Simulation summary

Calculations on Ta2O5 [Pmm2] (+2% biaxial strain in the (001) plane) with RPBE yield a conduction-band effective mass of 0.56 m_0.

Calculations on Rb$_{4}$HgP$_{2}$ [R-3m] (at the lattice parameters of K$_{4}$HgP$_{2}$) with r2SCAN yield a conduction-band effective mass of 0.32 m_0.

With r2SCAN, we obtain for AlSb ((001)-plane biaxial strain: +1%) (remark: doubtful: the result may have an error that comes from the set-up or the analysis) a conduction-band effective mass of 0.32 m_0. Measurements on unstrained AlSb (zincblende, F-43m) find an electron mass of 0.39 m_e.

Calculations on ordered Sn$_{0.5}$Ge$_{0.25}$Si$_{0.25}$O$_{2}$ [C2] ((001)-plane biaxial strain: -1%) with PBE yield a conduction-band effective mass of 0.48 m_0.

Calculations on ideal beta-cristobalite SiO$_{2}$ (under an applied pressure of 4.5 GPa) with rev-vdW-DF2 yield a conduction-band effective mass of 1.87 m_0. As measured, SiO2 (amorphous) has an electron mass of 0.5 m_e (film, tunnelling effective mass, thermally grown thin oxide, Fowler-Nordheim tunnelling).

Calculations on Ge3Si3N8 [P-6] (-1.5% biaxial strain in the (0001) plane) with PBE+D3 yield a conduction-band effective mass of 0.43 m_0.

With mBJ, we obtain for ZrO$_{2}$ [Pca2$_{1}$] ((100)-plane biaxial strain: +2%) (remark: doubtful) a conduction-band effective mass of 1.93 m_0.

With PBEsol, we obtain for InF$_{3}$ [Pm-3m] ((001)-plane biaxial strain: -3.6%) a conduction-band effective mass of 0.42 m_0.

Calculations on Ga$_{2}$O$_{3}$ [P3$_{1}$21] with GLLB-SC yield a conduction-band effective mass of 0.37 m_0. Measurements on Ga2O3 (β, C2/m) find an electron mass of 0.28 m_e (isotropic average, n-type, optical Hall effect).

With r2SCAN, we obtain for Li$_{2}$CO$_{3}$ [P6$_{3}$/mmc] a conduction-band effective mass of 0.99 m_0.

With optB88-vdW, we obtain for ScGaGeSiO$_{7}$ [P1] ((001)-plane biaxial strain: -1%) a conduction-band effective mass of 0.47 m_0.

Calculations on 2H-WS$_{2}$ [P6$_{3}$/mmc] (-1.5% [11-20] uniaxial strain) with LAK (remark: doubtful) yield a conduction-band effective mass of 0.53 m_0.